DFT results

r²SCAN on HSE06 geometries predicts that the complex formed by vanadium incorporated on the Si sublattice and P incorporated on the Si sublattice in 4H-SiC (4H polytype, charge +1, spin 1/2, on the quasi-cubic site of Si and the quasi-cubic site of Si, about C1 symmetry, nucleus: V with 4 C at 1.95 to 2.00 Å, part of the defect and with the most spin) has an atomic spin population (Voronoi partitioning) of 0.973 electrons.

r²SCAN on HSE06 geometries gives the complex formed by Ti incorporated on the Mg sublattice and F incorporated on the O sublattice (Ti$_\text{Mg}$–F$_\text{O}$) in MgO (charge +1, spin 1, about C4v symmetry, nucleus: F with 5 Mg at 2.10 to 2.22 Å and 1 Ti at 2.24 Å, part of the defect, 2.24 Å from the atom with the most spin) an atomic spin population (Voronoi partitioning) of 0.056 electrons.

r²SCAN on HSE06 geometries predicts that Nb on Hf's site in monoclinic HfO2 (P21/c) (charge 0, spin 1/2, about C1 symmetry, nucleus: Hf with 7 O at 2.03 to 2.26 Å, 3.28 Å from the atom with the most spin) has an atomic spin population (Voronoi partitioning) of 0.001 electrons.

DD-PBE0 on HSE06 geometries gives the complex formed by La incorporated on the Hf sublattice and Al incorporated on the Hf sublattice (La$_\text{Hf}$–Al$_\text{Hf}$) in ordered Hf$_{0.5}$Zr$_{0.5}$O$_2$ (Pc) (polar orthorhombic phase, Hf and Zr in alternate (001) planes, charge -1, spin 1/2, about C1 symmetry, nucleus: La with 8 O at 2.21 to 2.95 Å, part of the defect, 2.6 Å from the atom with the most spin) (remark: this charge is never the stable one) an atomic spin population (Voronoi partitioning) of 0.009 electrons.

PBEsol on HSE06 geometries gives the complex formed by a F interstitial and a monovacancy (F$_\text{i}$–V$_\text{Ge}$) in Ge (at the measured lattice, charge -1, spin 1, about Cs symmetry, nucleus: Ge with 3 Ge at 2.47 to 2.53 Å, 3.36 Å from the atom with the most spin) (remark: the ground state is unsure; probably depends on the cell's size; not a gapped ground state in this method) an atomic spin population (Voronoi partitioning) of 0.132 electrons.

PBEsol on HSE06 geometries gives an In-on-P antisite (In$_\text{P}$) in InP (charge +1, spin 3/2, about Td symmetry, nucleus: In with 4 In at 2.84 to 2.85 Å, part of the defect and with the most spin) an atomic spin population (Voronoi partitioning) of 0.797 electrons.

DD-PBE0 on HSE06 geometries gives the complex formed by Cd incorporated on the Ga sublattice and Ca incorporated on the Ga sublattice (Cd$_\text{Ga}$–Ca$_\text{Ga}$) in GaN (charge +1, spin 3/2, about C1 symmetry, nucleus: Cd with 4 N at 2.12 to 2.17 Å, part of the defect, 4.01 Å from the atom with the most spin) (remark: a state with opposed spins is lower; the ground state is unsure) an atomic spin population (Voronoi partitioning) of 0.063 electrons.

r²SCAN on HSE06 geometries gives substitutional Mo (Mo$_\text{C}$) in cubic diamond (C) (charge +1, spin 1/2, about C2v symmetry, nucleus: C with 4 C at 1.50 to 1.56 Å, 2.63 Å from the atom with the most spin, mean of 4 alike) an atomic spin population (Voronoi partitioning) of 0.017 electrons.

DD-PBE0 on HSE06 geometries predicts that Mg on Ga's site next to a vacancy of P in zinc-blende GaP (F-43m) (charge -1, spin 1/2, about Cs symmetry, nucleus: Ga with 4 P at 2.36 to 2.37 Å, 3.98 Å from the atom with the most spin) has an atomic spin population (Voronoi partitioning) of 0.016 electrons.

r²SCAN on HSE06 geometries gives the complex formed by Mg incorporated on the Ti sublattice and Mg incorporated on the Ti sublattice (Mg$_\text{Ti}$–Mg$_\text{Ti}$) in rutile TiO$_2$ (charge -1, spin 1/2, about C1 symmetry, nucleus: O with 1 O at 1.32 Å, 2 Mg at 2.03 to 2.25 Å and 1 Ti at 2.56 Å, 1.32 Å from the atom with the most spin) (remark: this charge is never the stable one) an atomic spin population (Voronoi partitioning) of 0.427 electrons.

PBEsol on HSE06 geometries gives the complex formed by a Cr interstitial and substitutional Sn (Cr$_\text{i}$–Sn$_\text{Si}$) in Si (charge +1, spin 5/2, about C2v symmetry, nucleus: Si with 4 Si at 2.33 to 2.42 Å and 1 Cr at 2.48 Å, 2.48 Å from the atom with the most spin, mean of 2 alike) an atomic spin population (Voronoi partitioning) of 0.128 electrons.

PBEsol on HSE06 geometries gives interstitial Rh in alpha-Al2O3 (R-3c) (charge +2, spin 1/2, about Ci symmetry, nucleus: Rh with 6 O at 2.01 to 2.16 Å and 2 Al at 2.27 to 2.28 Å, part of the defect and with the most spin) an atomic spin population (Voronoi partitioning) of 0.656 electrons.